First-principles data

Task: estimate the HISS result for Ti on the Si site near the interface of Si4O5N2 on Si(001) (distance from interface 1 into the Si: 3.1 Å) (remark: one site in one model; shallow levels aren't counted).
Answer: thermodynamically stable charge state with the Fermi level at the Si valence band maximum 0.00 e and stable charge state at the Si CBM -1 e

Task: estimate the PBEsol ΔSCF on r2SCAN+rVV10 geometries result for a Si atom (in a molecule with no bond to the surface; bonded to 2 C and 2 Cl) of intact adsorbed SiMe2Cl2 on amorphous SiO2 with 4.1 OH groups/nm² (at a coverage of 0.69/nm²) (remark: its lab check passed, but had no case like this; one small patch, and a learned potential made the glass; the surface is metastable, as it has a lower form).
Answer: E_B(Si 2p3/2) (adsorbate-free surface E_vac = 0, calibrated to one experimental line) 107.58 eV and Si 2p3/2 chemical shift referenced to the substrate's own Si 2p3/2 line -1.00 eV

Q: What does rev-vdW-DF2 give for the band of the symmetric stretch of H bonded to Mo and Si (mixed with the antisymmetric stretch of H bonded to Mo and Si; 2 modes per cell) at the reacting site after the step SiH4 → SiH3* + H* on bare (110)-oriented Mo (1.1 nm² surface cell) (remark: not checked against measurements; the product may have lower forms)?
A: The absolute IR intensity A per cell (E-field perpendicular to the surface) is 21 km/mol.

Task: estimate the r2SCAN on HSE06 geometries result for a zirconium dopant on a hafnium site paired with a lanthanum dopant on a hafnium site (Zr_Hf–La_Hf) in baddeleyite-type HfO2 (charge 0, spin 1/2, about C1 symmetry, nucleus: O with 2 Hf at 2.04 to 2.10 Å, 1 O at 2.09 Å and 1 La at 2.36 Å, with the most spin) (remark: in a test radical the isotropic part was over 25% off the all-electron value).
Answer: ¹⁷O hyperfine coupling (A_xx + A_yy + A_zz)/3 -77.5 MHz and ¹⁷O dipolar hyperfine coupling T (A∥ = a_iso + 2T) -76.9 MHz

Task: estimate the RPBE on rescaled r2SCAN geometries result for F migration by the interstitial mechanism in MoN (Pnma) (remark: not checked against measurements; the small cell strains the saddle, raising its energy).
Answer: activation energy for migration along [010] neglecting zero-point energy 1.65 eV and diffusion barrier along [010] with r2SCAN zero-point correction 1.63 eV

Task: estimate the harmonic transition-state theory on rev-vdW-DF2 result for the dissociation step O2(a) → 2 O(a) over Rh(111) with an adlayer of 9.9 CO per nm² (supercell area of 1.01 nm²) (remark: this method missed its lab check on clean surfaces' barriers; any barrier to entering the layer is left out).
Answer: decadic logarithm of the reactive sticking coefficient at 300 °C in the absence of blocking by the layer 0.0

Task: estimate the HSE06 ΔSCF on r2SCAN geometries result for an In atom (with a share of the trapped electrons; neighbours O at 2.12, 2.15, 2.21 and 2.33 Å; nearest metal Ga at 2.63 Å; 1.85 Å from the defect) at an O vacancy (charge 0; the missing O was bonded to 1 In and 2 Ga; nearest metals Ga at 1.4 Å, In at 1.9 Å, Ga at 2.2 Å, In at 3.6 Å and Ga at 3.7 Å) in non-crystalline In-Ga oxide of metal composition In:Ga = 1:1 (remark: not checked against measurements; a learned potential made the glass).
Answer: E_B(In 3d) − ⟨E_B(In 3d, defect-free film)⟩ -0.42 eV

Task: estimate the DFT-HSE06 result for a nitrogen dopant on an oxygen site paired with a nitrogen dopant on an oxygen site (N_O–N_O) in monoclinic indium gallium zinc oxide (InGaZnO4) (P2/m) (Ga and Zn ordered in rows, charge +2, spin 1, on the O site with 2 Ga and 2 Zn at a mean 1.99 Å and the O site with 3 In and 1 Zn at a mean 2.12 Å, about C1 symmetry, nucleus: Ga with 4 O at 1.87 to 2.13 Å and 1 N at 2.00 Å, 2.81 Å from the atom with the most spin) (remark: the ground state is unsure; the isotropic part lacks core polarization).
Answer: principal value of A(⁶⁹Ga) closest to zero 189 MHz, ⁶⁹Ga principal hyperfine coupling constant (second largest in magnitude) 191 MHz and largest-magnitude principal value of the ⁶⁹Ga hyperfine tensor 226 MHz

Task: estimate the RPBE on r2SCAN geometries result for K migration by the vacancy mechanism in Al (Fm-3m) (on Al's site, paired with a vacancy of Al) (remark: not checked against measurements).
Answer: 3D migration barrier 0.86 eV, energy of the highest solute–vacancy exchange transition state above the lowest-energy solute–vacancy pair 0.86 eV and E_b(solute–vacancy), with E_b > 0 for attraction 0.79 eV

Q: What does DFT (LDA) give for layered hexagonal (held flat) Al0.75Sc0.25N with P on 2.08% of the anion sites (stress-free, one quasi-random Al36Sc12PN47 cell) (remark: not checked against measurements)?
A: The relative energy (wurtzite phase = 0) is 107.9 meV per formula unit.

Task: estimate the HSE06 on r2SCAN geometries result for an O atom (bonded to 1 In, 1 Ga and 2 Zn; 2.89 Å from the defect) at an O vacancy (charge 0; the missing O was bonded to 1 In, 1 Ga and 2 Zn; nearest metals Ga at 1.6 Å, Zn at 1.7 Å, In at 2.1 Å, Zn at 2.6 Å and Ga at 3.3 Å) in amorphous In-Ga-Zn-O (In:Ga:Zn = 1:1:4) (remark: such values missed their lab check; a learned potential made the glass).
Answer: ¹⁷O quadrupole coupling C_Q (eQV_zz/h) -1.97 MHz

Task: estimate the B2GP-PLYP-D3(BJ)//ωB97X-D3(BJ) result for gaseous NbCl4(OSiMe3) (name: tetrachloro(trimethylsiloxo)niobium) (remark: not checked against measurements).
Answer: vertical IE 10.44 eV, ionization energy (adiabatic) 9.41 eV, EA_v 2.26 eV, adiabatic electron affinity (EA_a) 2.69 eV and VDE (anion) 2.95 eV

Q: What does DFT-r2SCAN give for the 11 O atoms (those within 4 Å of the defect) at an O vacancy (charge +2; the missing O was bonded to 2 Ga and 1 Zn; nearest metals Ga at 1.7 Å, Ga at 2.3 Å, Zn at 2.5 Å, Ga at 3.4 Å and Zn at 3.7 Å) in amorphous In-Ga-Zn-O (In:Ga:Zn = 2:3:1) (remark: not checked against measurements; a learned potential made the glass; includes a lasting rearrangement of the glass; without the cell's charged background, about 0.2 eV higher per unit of positive charge)?
A: The average initial-state O 1s BE shift vs. the same atoms in the defect-free cell is -0.07 eV.

Q: What does DD-PBE0 on HSE06 geometries give for a zirconium dopant on a gallium site (Zr_Ga) in cubic GaAs (charge 0, spin 1/2, about D2 symmetry, nucleus: Ga with 4 As at 2.45 Å, 8.03 Å from the atom with the most spin, mean of 4 alike) (remark: the isotropic part lacks core polarization)?
A: The isotropic hyperfine parameter a(⁶⁹Ga) is 6.05 MHz and the ⁶⁹Ga anisotropic hyperfine parameter b (A∥ = a + 2b) is 0.21 MHz.

Task: estimate the PBEsol ΔSCF on HSE06 geometries result for an added S atom (bonded to 1 O at 1.67 Å, 1 Al at 2.32 Å, 1 Zn at 2.55 Å and 1 In at 2.64 Å; 1.4 Å into the amorphous InGa3Zn2O8 from the interface) at an O vacancy with added S (charge +2; 1.4 Å into the amorphous InGa3Zn2O8 from the interface) in a stack of a-Al2O3/a-InGa3Zn2O8 stack (remark: atoms' shifts narrowly missed their lab check; one small model of the interface; includes a wider rearrangement of the stack; an unsure alignment; atoms move off their sites).
Answer: XPS binding energy of S 2p3/2 from the valence-band edge of amorphous InGa3Zn2O8, with single-line calibration to experiment 162.39 eV

Task: estimate the DD-PBE0 on HSE06 geometries result for P on Si's site next to a vacancy of C in 3C-SiC (F-43m) (3C polytype, charge +2, spin 1/2, about C3v symmetry, nucleus: Si with 4 C at 1.87 to 1.91 Å, 3.03 Å from the atom with the most spin, mean of 3 alike) (remark: the isotropic part lacks core polarization).
Answer: isotropic hyperfine constant a(²⁹Si) -19.0 MHz and anisotropic ²⁹Si hyperfine constant b (A∥ = a + 2b) -3.23 MHz

Q: What does r2SCAN with semicore states give for an O atom (bonded to 3 In and 1 Zn at 2.04 to 2.41 Å) in amorphous In-Zn oxide (In:Zn = 2:1) (defect-free, quenched sample 7) (remark: such values missed their lab check; a learned potential made the glass; the sign means little, as η is near 1)?
A: The ¹⁷O quadrupole coupling C_Q (eQV_zz/h) is -3.28 MHz.

Task: estimate the r2SCAN with half a core hole result for an O atom (neighbours Ga at 1.88 Å (which has 4 O), In at 2.09 Å (5 O), In at 2.13 Å (5 O); 2.59 Å from the defect) at an O vacancy (charge +2; the missing O was bonded to 4 In; nearest metals In at 2.1 Å, In at 2.2 Å, In at 2.4 Å, In at 2.7 Å and In at 3.2 Å) in non-crystalline In-Ga oxide of metal composition In:Ga = 2:1 (spectral broadening 1 eV, measured ZnO peak used as the energy calibration standard) (remark: such values missed their lab check; a learned potential made the glass).
Answer: E_onset (O K-edge, σ = 0.25 Mb) 531.00 eV, intensity-weighted mean energy of the O K-edge absorption (528–548 eV) 538.61 eV, O K-edge XAS peak position (1st of 3 peaks) 533.7 eV, photon energy of O K-edge absorption peak 2 of 3 537.2 eV and position of the 3rd of 3 oxygen K-edge X-ray absorption peaks 540.3 eV

Task: estimate the harmonic transition-state theory on r2SCAN+rVV10//rev-vdW-DF2 result for the reaction Ir(CH2CHCH2)(CH2CCH2)* → Ir(CH2CHCH2)* + CH2CCH2* on Si-terminated IrSi(011) (axes b < a < c) precovered with 15.3 Si per nm² (1.57 nm² cell) (remark: the same calculation in rev-vdW-DF2 missed its lab check on clean surfaces' barriers; the surface itself rearranges; the saddle has no imaginary mode on a rigid slab; the layer is metastable; the saddle is mainly another motion than the bond's breaking).
Answer: decadic logarithm of the forward rate coefficient in s⁻¹ at 200 °C -1.0, decadic logarithm of the forward rate coefficient in s⁻¹ at 300 °C 1.4 and decadic logarithm of the forward rate coefficient in s⁻¹ at 400 °C 3.1

Task: estimate the rev-vdW-DF2 result for CH2_ad on the iridium (111) facet already bearing Cp ligands at a surface density of 1.9 nm⁻² (supercell area of 1.61 nm²) (remark: an adsorbed state may be short-lived; the layer has a lower arrangement that the search missed).
Answer: net Bader charge of the adsorbate -0.26 e, ΔΦ (after minus before adsorption) -0.02 eV and highest adsorbate normal-mode frequency (harmonic approximation) 2960 cm⁻¹

Q: What does TASK on r2SCAN+rVV10 geometries give for iron-doped 2H-MoS2 (P63/mmc) at a doping level of 7.7×10²⁰ atoms/cm³ (4.17% Mo-site substitution) (bulk layered crystal, periodic neutral dopants, undoped r2SCAN+rVV10 lattice, site symmetry mm2, no SOC) (remark: not checked against measurements; another form is close in energy, and other methods may prefer it)?
A: The doping-induced shift of the lowest level of the split conduction band edge (minority spin) is -0.131 eV, the spectral weight (SW) of the lowest-energy minority-spin level arising from CBM splitting is 15 %, the doping-induced shift of the second-lowest level of the split conduction band edge (minority spin) is -0.017 eV, the host CBM character of the second-lowest CBM-derived minority-spin level is 29 %, the ΔE on doping of the third-lowest level into which the CB edge splits, minority spin is 0.041 eV and the spectral weight of level 3 (third-lowest in energy) of the split conduction band edge, minority spin is 30 %.

Q: What does HSE06 on r2SCAN+rVV10 geometries give for an isolated slab with 8 metal-atom layers built from bulk P42/nmc ZrO2 in the (112) orientation (indexed with a = 3.6 Å, b = 3.6 Å, c = 5.2 Å, 3 × (O → NH) per 37 Å² on each surface) (remark: not checked against measurements; the bare film is only metastable)?
A: The surface functionalization energy per O replaced by NH (from the bare film, reactant NH3, byproduct H2O, negative if downhill) is 0.857 eV.

Q: What does optB88-vdW//rev-vdW-DF2 give for scission of surface-bound Hf(NH3)I3 into surface-bound HfI3 and NH3 on the Hf/N termination of HfN(100) (remark: the same calculation in rev-vdW-DF2 missed its lab check)?
A: The E_TS − E_IS, with the adsorbed reactant as initial state is 0.62 eV.

Q: What does r2SCAN+rVV10//rev-vdW-DF2 give for the reaction Co(iPr-amd)2* → Co(iPr-amd)* + iPr-amd* on Co/Si-terminated CoSi(100) precovered with 10.2 H per nm² (1.56 nm² cell, iPr-amd: N,N'-diisopropylacetamidinate) (remark: the same calculation in rev-vdW-DF2 missed its lab check on clean surfaces' barriers; the energy of spin polarization is rev-vdW-DF2's; the clean surface was searched harder than the layer; only an estimate, as no saddle converged; the slab's lower magnetic state isn't used; may be bound too weakly, as this method favours another spin; the clean surface's value is doubtful; it binds differently on the clean surface)?
A: The transition-state destabilisation relative to the clean surface, both energies referenced to the gas (positive = less stable) is 2.35 eV.

Q: What does RPBE on r2SCAN+rVV10 geometries give for Pb adatom on a free-standing 1T-ZrS2 monolayer containing a single top-layer S vacancy (remark: not checked against measurements)?
A: The E_b(top→bottom) through the sheet, referenced to the landing site is 3.57 eV and the through-sheet diffusion barrier from below, starting at the landing site is 2.90 eV.

Task: estimate the LC-ωPBE-D3(BJ)/SMD//B3LYP-D4 result for Si–O bond cleavage in SiH(GeH3)2-OH (a cluster model of SiGe) by F⁻ in aqueous solution (associative pathway, 3 additional explicit waters, etchant concentration 1 mol/L) (remark: this method missed its lab check; rough, as its top isn't a saddle).
Answer: ΔG‡(25 °C, largest rise from reactants or any earlier minimum) 96.1 kJ/mol and common logarithm of the transition-state theory (TST) rate per bond per second in 1 molar etchant at 25 °C -4.1

Task: estimate the rev-vdW-DF2 result for SiCl on Si-terminated tetragonal WSi2(112) in the presence of preadsorbed oxygen (12.9 × 10¹⁴ atoms/cm²) (supercell area of 1.24 nm²) (remark: this method missed its lab check on clean surfaces; the surface itself rearranges; the layer rearranges into a higher form than its reference, and a lower one may exist; an adsorbed state may be short-lived; may include a further rebuilding of the surface).
Answer: formation energy relative to SiH4(g), HCl(g) and H2(g) -0.26 eV and coverage-induced change in adsorption energy from the clean surface (positive if weaker) 0.86 eV

Q: What does HSE06 ΔSCF on r2SCAN+rVV10 geometries give for a C atom (bonded to H, 2 C and Zr; one of 5 alike) of intact adsorbed ZrCp(NMe2)3 on F-terminated Si(100)-(2×1) (one F per dimer atom) (at a coverage of 0.85/nm²) (remark: not checked against measurements; at best metastable, as a reacted form is lower)?
A: The core-level C 1s binding-energy shift relative to C bonded to H, 2 C and Zr in gaseous ZrCp(NMe2)3 is 0.86 eV.

Q: What does TASK give for C on Si's site near the interface of SiO2 on Si0.75Ge0.25(001) strained to Si (within a-SiO2, 1.1 Å beyond interface 1, first shell of 4 O) (remark: one site in one model; shallow levels aren't counted)?
A: The sole stable charge state within the Si0.75Ge0.25 band gap is 0.00 e.

Task: estimate the HSE06-D3(BJ)//r2SCAN+rVV10 result for the etch reaction CaF2(s) + 2 CH3OH(g) → Ca(OCH3)2(g) + 2 HF(g) of crystalline CaF2 (Fm-3m) (remark: only r2SCAN+rVV10 has a lab check's verdict).
Answer: overall reaction energy, normalized per atom removed 5.84 eV

Task: estimate the HSE06 on r2SCAN geometries result for an In atom (neighbours O at 2.07, 2.09, 2.12, 2.13 and 2.16 Å; nearest metal In at 3.16 Å; 5.01 Å from the defect) at an O vacancy holding one H (charge 0; as H on metal; the missing O was bonded to 2 Ga and 1 Zn; nearest metals Ga at 2.0 Å, Zn at 2.0 Å, Ga at 2.1 Å, Ga at 3.4 Å and Zn at 3.9 Å) in amorphous In-Ga-Zn-O (In:Ga:Zn = 1:3:2) (remark: not checked against measurements; a learned potential made the glass; this method's Ga and In couplings were 30 to 70% too small in two measured radicals; the isotropic part lacks core polarization; this form is never the stable one in HSE06).
Answer: a_iso(¹¹⁵In) 162 MHz, ¹¹⁵In hyperfine interaction along the principal axis of weakest coupling 157 MHz, ¹¹⁵In hyperfine interaction along the principal axis of second-strongest coupling 157 MHz and principal hyperfine parameter A_ii of ¹¹⁵In (largest in magnitude) 170 MHz

Task: estimate the RPBE ΔSCF on r2SCAN+rVV10 geometries result for a surface Cu atom (bonded to 7 Cu, and to C of the adsorbate; 0.1 Å above the adsorbate-free surface's top heavy atom; one of 2 alike) beside the adsorbed product of the step ZnEt2 → ZnEt* + Et* on bare Cu(110) (coverage 0.93 per nm²) (remark: its lab check passed, but had no case like this; the product may have lower forms).
Answer: binding energy of the Cu 2p3/2 photoemission line (zero at the Fermi level, calibrated using one measured line) 932.51 eV and Cu 2p3/2 chemical shift referenced to the substrate's own Cu 2p3/2 line -0.30 eV